Computed values

Q: What does DFT (PBEsol) give for TiVO$_3$ [R-3]?
A: The maximum local spin moment is 1.504 Bohr magnetons.

Q: What does DFT (PBEsol) give for Ta$_2$TiO$_6$ (0 0 1) [P4$_2$/mnm] (4.4 Å thick film)?
A: The maximum local spin moment is 0.000 Bohr magnetons.

Q: What does hybrid DFT (HSE06) give for NbV$_3$As$_4$Te$_4$ [C2]?
A: The maximum local spin moment is 1.983 Bohr magnetons.

Q: What does DFT (LDA) give for Mg$_2$VI$_6$ [C2/m]?
A: The maximum local spin moment is 2.539 Bohr magnetons.